Crystal & Space group & System & Method & Remark & Result \\
\hline
tetragonal CuMg$_2$GaSe$_4$ & I$\bar{4}$2m & substitutional Li impurity at the Mg site & HSE06 hybrid DFT & further charges may be stable & trap level E$_t$ − E$_v$ (0/-) 0.30 eV; trap depth E$_c$ − E$_t$ (0/-) 1.91 eV \\
monoclinic InSbSe & Cm & substitutional As impurity at the Se site, 2a site at (0.42, 0, 0.74) & HSE06 hybrid DFT & further charges may be stable & trap level E$_t$ − E$_v$ (+/-) 0.32 eV; trap depth E$_c$ − E$_t$ (+/-) 1.19 eV \\
monoclinic HZO & Pc & Zr monovacancy adjacent to a substitutional Ta impurity at the Hf site, chemically ordered alloy & PBE0 & Ta_Hf–v_Zr can rearrange into a lower defect & trap level E$_t$ − E$_v$ (-/3-) 2.19 eV; trap level E$_t$ − E$_v$ (3-/4-) 5.66 eV \\
monoclinic Bi$_3$SbSe$_6$ & P2$_1$/m & Se monovacancy, 2e site (0.03, 0.25, 0.89) & DD-RSH-CAM & further charges may be stable & trap level E$_t$ − E$_v$ (2+/0) 0.92 eV; trap depth E$_c$ − E$_t$ (2+/0) 0.17 eV \\